Calculated properties

When MoWGe2Si2 in I41md, no. 109 is calculated with r2SCAN+SOC (remark: doubtful: it includes the strain energy of another functional's geometry), the mixing enthalpy with respect to I4mm WGeSi and I4mm MoGeSi is -1.922 meV per atom.